Ni$_{5}$Fe(110) surface [Pmmm, No. 47], 4.0 Å film by EAM (force field) → surface energy σ 1.6 J/m²
ULi$_{2}$N$_{2}$(11$\bar{2}$0) surface [P$\bar{3}$m1, No. 164], 6.9 Å film by PBEsol+D4 → surface energy σ 1.6 J/m²
BaCaAsF [P4/nmm], (101) surface, 8.4 Å film by HSE06 (remark: doubtful: the cells may differ in a second way, such as a distortion that only some of them made, so their differences needn't come from the stated change) → surface energy σ 0.4 J/m²
ZrY$_{2}$P$_{3}$(100) surface [I4/mmm, No. 139], 9.7 Å film by PET-OMat-S (machine-learned potential) → surface energy σ 1.4 J/m²
Ga$_{2}$Mn$_{2}$Si(10$\bar{1}$0) surface [P$\bar{3}$m1, No. 164], 10.4 Å film by r2SCAN → surface energy σ 1.5 J/m²
Al$_{2}$InBAs$_{4}$(11$\bar{2}$0) surface [R3m, No. 160], 5.9 Å film by PET-OMAD-S (machine-learned potential) → surface energy σ 0.5 J/m²
LaYbO3 [Pnma], (100) surface, 12.0 Å film by MACE-MPA-0 (machine-learned potential) → surface energy σ 0.7 J/m²
Cd$_{2}$PbSeTe$_{2}$(010) surface [Cm, No. 8], 11.3 Å film by r2SCAN+SOC (remark: doubtful: it includes the strain energy of another functional's geometry) → surface energy σ 0.2 J/m²
Y$_{5}$TeSe$_{5}$(100) surface [C2/m, No. 12], 12.2 Å film by HSE06 (remark: doubtful: it includes the strain energy of another functional's geometry) → surface energy σ 1.2 J/m²
Ti2Nb3Ru5 [C2/m], (100) surface, 19.4 Å film by optB88-vdW (remark: doubtful: it includes the strain energy of another functional's geometry) → surface energy σ 2.6 J/m²
Cu$_{2}$Ni$_{3}$Ru(11$\bar{2}$0) surface [P3m1, No. 156], 3.8 Å film by PET-OMat-S (machine-learned potential) → surface energy σ 2.2 J/m²
NbFr$_{2}$Br$_{6}$(111) surface [Fm$\bar{3}$m, No. 225], 12.4 Å film by PET-MAD-S 1.6 (machine-learned potential) → surface energy σ 0.1 J/m²
AlLa$_{2}$Si(010) surface [Pmc2$_{1}$, No. 26], 12.1 Å film by LDA (remark: doubtful: it includes the strain energy of another functional's geometry) → surface energy σ 1.2 J/m²
CaSrF$_{2}$(11$\bar{2}$0) surface [R$\bar{3}$m, No. 166], 12.3 Å film by SOGGA (remark: doubtful: it includes the strain energy of another functional's geometry) → surface energy σ 0.5 J/m²
IrRuO$_{4}$(110) surface [I4$_{1}$md, No. 109], 11.2 Å film by optB86b-vdW (remark: doubtful: it includes the strain energy of another functional's geometry) → surface energy σ 2.2 J/m²
Al$_{3}$Mn$_{2}$Si$_{2}$(010) surface [Cm, No. 8], 7.5 Å film by vdW-DF-cx (remark: doubtful: it includes the strain energy of another functional's geometry) → surface energy σ 2.2 J/m²
Ba5Bi2O2 [C2/m], (110) surface, 10.3 Å film by MS0 (remark: doubtful: it includes the strain energy of another functional's geometry) → surface energy σ 0.4 J/m²
Pd$_{2}$Pt$_{8}$Rh(100) surface [C2/m, No. 12], 6.8 Å film by PBEsol → surface energy σ 2.1 J/m²
ULi$_{3}$O$_{4}$(100) surface [I4/mmm, No. 139], 11.1 Å film by PBEsol → surface energy σ 0.7 J/m²
SnMgK$_{2}$Te$_{4}$(100) surface [I$\bar{4}$2m, No. 121], 4.3 Å film by r2SCAN → surface energy σ 0.2 J/m²
Sn$_{4}$Mn$_{6}$LaGe$_{2}$(10$\bar{1}$1) surface [P6/mmm, No. 191], 12.2 Å film by MACE-MPA-0 (machine-learned potential) → surface energy σ 1.1 J/m²
ZnBeTe$_{2}$(010) surface [Cm, No. 8], 4.1 Å film by HISS (remark: doubtful: it includes the strain energy of another functional's geometry) → surface energy σ 0.3 J/m²
L12 Ni$_{3}$Mn(311) surface [Pm$\bar{3}$m, No. 221], 4.2 Å film by PET-OMat-S (machine-learned potential) → surface energy σ 2.4 J/m²
Ga$_{5}$Cu$_{2}$Ba(010) surface [Immm, No. 71], 10.6 Å film by HSE06 (remark: doubtful: it includes the strain energy of another functional's geometry) → surface energy σ 0.9 J/m²